Calculated properties

When Li₂CaGe (Fm3̄m) is calculated with SCAN+rVV10 (remark: doubtful: the gap is so narrow that the bands may be crossed or inverted), the calculated smallest direct gap is 0.157 eV.
We ran DFT (PBEsol) on the K₅H₃F₂ (1 1 0) surface (C2/m) (14.6 Å film) and found that its calculated smallest direct gap is 2.603 eV.